Computed values

According to r²SCAN, vacancy-assisted Sb migration in Re (rhenium) in P63/mmc (on the Re sublattice, in a pair with one Re vacancy) has a Bader charge of Sb (in the lowest state) of 0.06 e, a magnetic moment of Sb (in the lowest state) of 0 μB, a relaxation volume (in the lowest state) of 0.0 Å³ and a shortest Sb-Re distance (in the lowest state) of 2.76 Å.